Calculated properties

At the scalar-relativistic Hartree-Fock level, an isolated neutral Si–Zr atom pair (lowest unrestricted SCF solution located) (remark: unlike r2SCAN's) shows a number of spin-up minus spin-down electrons with the atoms 2.2 Å apart of 4.
According to scalar-relativistic r2SCAN, an isolated neutral Ti–Cs atom pair (lowest unrestricted SCF solution located) has a number of spin-up minus spin-down electrons with the atoms 0.8 Å apart of 1, a number of spin-up minus spin-down electrons with the atoms 0.9 Å apart of 1, a number of spin-up minus spin-down electrons with the atoms 1 Å apart of 3, a number of spin-up minus spin-down electrons with the atoms 1.1 Å apart of 3, a number of spin-up minus spin-down electrons with the atoms 1.2 Å apart of 5 and a number of spin-up minus spin-down electrons with the atoms 1.3 Å apart of 5.
According to scalar-relativistic r2SCAN, an isolated neutral Al–Se atom pair (lowest unrestricted SCF solution located) has a number of spin-up minus spin-down electrons with the atoms 0.2 Å apart of 3, a number of spin-up minus spin-down electrons with the atoms 0.25 Å apart of 3, a number of spin-up minus spin-down electrons with the atoms 0.3 Å apart of 3, a number of spin-up minus spin-down electrons with the atoms 0.35 Å apart of 3, a number of spin-up minus spin-down electrons with the atoms 0.4 Å apart of 1 and a number of spin-up minus spin-down electrons with the atoms 0.45 Å apart of 1.
According to scalar-relativistic r2SCAN, an isolated neutral V–Tc atom pair (lowest unrestricted SCF solution located) (remark: spin-contaminated, so the true ground state's may differ) has a number of spin-up minus spin-down electrons with the atoms 0.45 Å apart of 0.00, a number of spin-up minus spin-down electrons with the atoms 0.5 Å apart of 0.00, a number of spin-up minus spin-down electrons with the atoms 1.3 Å apart of 0.00 and a number of spin-up minus spin-down electrons with the atoms 1.4 Å apart of 0.00.
At the scalar-relativistic CCSD(T) level, an isolated pair of neutral Al and Hf atoms (lowest electronic state found, spin-unrestricted) (remark: unlike r2SCAN's) shows a number of spin-up minus spin-down electrons with the atoms 0.6 Å apart of 1 and a number of spin-up minus spin-down electrons with the atoms 1.1 Å apart of 1.
At the scalar-relativistic LDA level, an isolated neutral B–Tc atom pair (lowest unrestricted SCF solution located) (remark: unlike r2SCAN's) shows a number of spin-up minus spin-down electrons with the atoms 0.9 Å apart of 0.00.
According to scalar-relativistic r2SCAN, an isolated neutral Fe–Y atom pair (lowest unrestricted SCF solution located) has a number of spin-up minus spin-down electrons with the atoms 1.2 Å apart of 1, a number of spin-up minus spin-down electrons with the atoms 1.3 Å apart of 1, a number of spin-up minus spin-down electrons with the atoms 1.4 Å apart of 1, a number of spin-up minus spin-down electrons with the atoms 1.5 Å apart of 1 and a number of spin-up minus spin-down electrons with the atoms 1.6 Å apart of 1.
At the scalar-relativistic CCSD(T) level, an isolated neutral Sc–I atom pair (lowest unrestricted SCF solution located) (remark: unlike r2SCAN's) shows a number of spin-up minus spin-down electrons with the atoms 1.5 Å apart of 0.00, a number of spin-up minus spin-down electrons with the atoms 1.6 Å apart of 0.00 and a number of spin-up minus spin-down electrons with the atoms 2.2 Å apart of 0.00.
At the scalar-relativistic MP2 level, an isolated neutral Mn–Cs atom pair (lowest unrestricted SCF solution located) (remark: unlike r2SCAN's) shows a number of spin-up minus spin-down electrons with the atoms 1.5 Å apart of 2, a number of spin-up minus spin-down electrons with the atoms 2.8 Å apart of 6, a number of spin-up minus spin-down electrons with the atoms 3 Å apart of 6 and a number of spin-up minus spin-down electrons with the atoms 3.25 Å apart of 6.
According to scalar-relativistic r2SCAN, an isolated pair of neutral Ga and Bi atoms (lowest electronic state found, spin-unrestricted) has a number of spin-up minus spin-down electrons with the atoms 0.35 Å apart of 2, a number of spin-up minus spin-down electrons with the atoms 0.6 Å apart of 2, a number of spin-up minus spin-down electrons with the atoms 0.7 Å apart of 2, a number of spin-up minus spin-down electrons with the atoms 0.8 Å apart of 0.00, a number of spin-up minus spin-down electrons with the atoms 0.9 Å apart of 0.00 and a number of spin-up minus spin-down electrons with the atoms 1 Å apart of 0.00.
At the scalar-relativistic r2SCAN level, an isolated neutral B–Mg atom pair (lowest unrestricted SCF solution located) shows a number of spin-up minus spin-down electrons with the atoms 0.7 Å apart of 3, a number of spin-up minus spin-down electrons with the atoms 0.8 Å apart of 3, a number of spin-up minus spin-down electrons with the atoms 0.9 Å apart of 3, a number of spin-up minus spin-down electrons with the atoms 1 Å apart of 3, a number of spin-up minus spin-down electrons with the atoms 1.1 Å apart of 3 and a number of spin-up minus spin-down electrons with the atoms 1.2 Å apart of 3.
According to scalar-relativistic r2SCAN, an isolated neutral Br–Cs atom pair (lowest unrestricted SCF solution located) (remark: spin-contaminated, so the true ground state's may differ) has a number of spin-up minus spin-down electrons with the atoms 0.6 Å apart of 4.
At the scalar-relativistic r2SCAN level, an isolated pair of neutral F atoms (lowest electronic state found, spin-unrestricted) shows a number of spin-up minus spin-down electrons with the atoms 1.3 Å apart of 0.00.
At the scalar-relativistic MP2 level, an isolated neutral Li–Re atom pair (lowest unrestricted SCF solution located) (remark: unlike r2SCAN's) shows a number of spin-up minus spin-down electrons with the atoms 0.3 Å apart of 2, a number of spin-up minus spin-down electrons with the atoms 0.35 Å apart of 2, a number of spin-up minus spin-down electrons with the atoms 0.4 Å apart of 2, a number of spin-up minus spin-down electrons with the atoms 0.45 Å apart of 2, a number of spin-up minus spin-down electrons with the atoms 0.7 Å apart of 2 and a number of spin-up minus spin-down electrons with the atoms 0.8 Å apart of 2.
At the scalar-relativistic r2SCAN level, an isolated pair of neutral As and Ru atoms (lowest electronic state found, spin-unrestricted) (remark: spin-contaminated, so the true ground state's may differ) shows a number of spin-up minus spin-down electrons with the atoms 0.3 Å apart of 1.
At the scalar-relativistic r2SCAN level, an isolated neutral He–Fe atom pair (lowest unrestricted SCF solution located) shows a number of spin-up minus spin-down electrons with the atoms 0.05 Å apart of 2, a number of spin-up minus spin-down electrons with the atoms 0.07 Å apart of 2, a number of spin-up minus spin-down electrons with the atoms 0.1 Å apart of 2, a number of spin-up minus spin-down electrons with the atoms 0.125 Å apart of 2, a number of spin-up minus spin-down electrons with the atoms 0.15 Å apart of 2 and a number of spin-up minus spin-down electrons with the atoms 0.2 Å apart of 2.
At the scalar-relativistic PBE0 level, an isolated pair of neutral As and Pb atoms (lowest electronic state found, spin-unrestricted) (remark: unlike r2SCAN's) shows a number of spin-up minus spin-down electrons with the atoms 0.4 Å apart of 3 and a number of spin-up minus spin-down electrons with the atoms 0.6 Å apart of 1.
At the scalar-relativistic LDA level, an isolated neutral Ar–Pt atom pair (lowest unrestricted SCF solution located) (remark: unlike r2SCAN's) shows a number of spin-up minus spin-down electrons with the atoms 2.4 Å apart of 0.00 and a number of spin-up minus spin-down electrons with the atoms 2.6 Å apart of 0.00.
At the scalar-relativistic r2SCAN level, an isolated neutral P–Ir atom pair (lowest unrestricted SCF solution located) shows a number of spin-up minus spin-down electrons with the atoms 2 Å apart of 0.00.
According to scalar-relativistic r2SCAN, an isolated neutral Lu–Bi atom pair (lowest unrestricted SCF solution located) has a number of spin-up minus spin-down electrons with the atoms 1.6 Å apart of 0.00, a number of spin-up minus spin-down electrons with the atoms 1.8 Å apart of 0.00, a number of spin-up minus spin-down electrons with the atoms 2 Å apart of 0.00, a number of spin-up minus spin-down electrons with the atoms 2.2 Å apart of 0.00, a number of spin-up minus spin-down electrons with the atoms 2.4 Å apart of 0.00 and a number of spin-up minus spin-down electrons with the atoms 2.6 Å apart of 0.00.
At the scalar-relativistic r2SCAN level, an isolated neutral Tc–Ba atom pair (lowest unrestricted SCF solution located) shows a number of spin-up minus spin-down electrons with the atoms 0.8 Å apart of 1, a number of spin-up minus spin-down electrons with the atoms 0.9 Å apart of 1, a number of spin-up minus spin-down electrons with the atoms 1 Å apart of 1, a number of spin-up minus spin-down electrons with the atoms 1.1 Å apart of 1, a number of spin-up minus spin-down electrons with the atoms 1.2 Å apart of 1 and a number of spin-up minus spin-down electrons with the atoms 1.3 Å apart of 1.
According to scalar-relativistic Hartree-Fock, an isolated neutral Rb–Bi atom pair (lowest unrestricted SCF solution located) (remark: unlike r2SCAN's) has a number of spin-up minus spin-down electrons with the atoms 0.4 Å apart of 4.
According to scalar-relativistic r2SCAN, an isolated neutral Ru–Os atom pair (lowest unrestricted SCF solution located) has a number of spin-up minus spin-down electrons with the atoms 1.1 Å apart of 4, a number of spin-up minus spin-down electrons with the atoms 1.2 Å apart of 2, a number of spin-up minus spin-down electrons with the atoms 1.3 Å apart of 2, a number of spin-up minus spin-down electrons with the atoms 1.4 Å apart of 2, a number of spin-up minus spin-down electrons with the atoms 1.5 Å apart of 2 and a number of spin-up minus spin-down electrons with the atoms 1.6 Å apart of 2.
At the scalar-relativistic PBE0 level, an isolated neutral Ir–Bi atom pair (lowest unrestricted SCF solution located) (remark: unlike r2SCAN's) shows a number of spin-up minus spin-down electrons with the atoms 0.5 Å apart of 2.
According to scalar-relativistic LDA, an isolated neutral Pd–Te atom pair (lowest unrestricted SCF solution located) (remark: unlike r2SCAN's) has a number of spin-up minus spin-down electrons with the atoms 0.5 Å apart of 2.
At the scalar-relativistic r2SCAN level, an isolated neutral Sc–Ir atom pair (lowest unrestricted SCF solution located) shows a number of spin-up minus spin-down electrons with the atoms 0.3 Å apart of 4, a number of spin-up minus spin-down electrons with the atoms 0.35 Å apart of 2, a number of spin-up minus spin-down electrons with the atoms 0.4 Å apart of 2, a number of spin-up minus spin-down electrons with the atoms 0.45 Å apart of 2, a number of spin-up minus spin-down electrons with the atoms 0.5 Å apart of 2 and a number of spin-up minus spin-down electrons with the atoms 0.6 Å apart of 2.
According to scalar-relativistic r2SCAN, an isolated neutral Ir–Au atom pair (lowest unrestricted SCF solution located) has a number of spin-up minus spin-down electrons with the atoms 0.45 Å apart of 2, a number of spin-up minus spin-down electrons with the atoms 0.5 Å apart of 0.00, a number of spin-up minus spin-down electrons with the atoms 0.8 Å apart of 2, a number of spin-up minus spin-down electrons with the atoms 0.9 Å apart of 2, a number of spin-up minus spin-down electrons with the atoms 1 Å apart of 2 and a number of spin-up minus spin-down electrons with the atoms 1.1 Å apart of 2.
At the scalar-relativistic r2SCAN level, an isolated neutral Ni–Cs atom pair (lowest unrestricted SCF solution located) shows a number of spin-up minus spin-down electrons with the atoms 2.2 Å apart of 1.
At the scalar-relativistic MP2 level, an isolated neutral Os–Pb atom pair (lowest unrestricted SCF solution located) (remark: unlike r2SCAN's) shows a number of spin-up minus spin-down electrons with the atoms 0.45 Å apart of 0.00, a number of spin-up minus spin-down electrons with the atoms 1.6 Å apart of 0.00, a number of spin-up minus spin-down electrons with the atoms 2 Å apart of 0.00 and a number of spin-up minus spin-down electrons with the atoms 2.2 Å apart of 0.00.
At the scalar-relativistic r2SCAN level, an isolated pair of neutral Ne and Rh atoms (lowest electronic state found, spin-unrestricted) shows a number of spin-up minus spin-down electrons with the atoms 2 Å apart of 3, a number of spin-up minus spin-down electrons with the atoms 2.2 Å apart of 3, a number of spin-up minus spin-down electrons with the atoms 2.4 Å apart of 3, a number of spin-up minus spin-down electrons with the atoms 2.6 Å apart of 3 and a number of spin-up minus spin-down electrons with the atoms 2.8 Å apart of 3.
At the scalar-relativistic r2SCAN level, an isolated neutral Kr–Cd atom pair (lowest unrestricted SCF solution located) shows a number of spin-up minus spin-down electrons with the atoms 1.3 Å apart of 0.00, a number of spin-up minus spin-down electrons with the atoms 1.4 Å apart of 0.00, a number of spin-up minus spin-down electrons with the atoms 1.5 Å apart of 0.00, a number of spin-up minus spin-down electrons with the atoms 1.6 Å apart of 0.00, a number of spin-up minus spin-down electrons with the atoms 1.8 Å apart of 0.00 and a number of spin-up minus spin-down electrons with the atoms 2 Å apart of 0.00.
According to scalar-relativistic r2SCAN, an isolated neutral Mg–Ru atom pair (lowest unrestricted SCF solution located) has a number of spin-up minus spin-down electrons with the atoms 0.2 Å apart of 2, a number of spin-up minus spin-down electrons with the atoms 0.25 Å apart of 2, a number of spin-up minus spin-down electrons with the atoms 0.3 Å apart of 2, a number of spin-up minus spin-down electrons with the atoms 0.35 Å apart of 0.00, a number of spin-up minus spin-down electrons with the atoms 0.4 Å apart of 0.00 and a number of spin-up minus spin-down electrons with the atoms 0.45 Å apart of 0.00.